Simulation summary

Crystal & Space group & Method & Tuned short-range Hartree–Fock exchange fraction [%] & Spatial spread of the Wannier orbital on which the hybrid functional is tuned [Å²] \\
\hline
Hg3V2O6 & C2/m, No. 12 & an optimally tuned hybrid (PBE-based) & 37.2 & 3.57 \\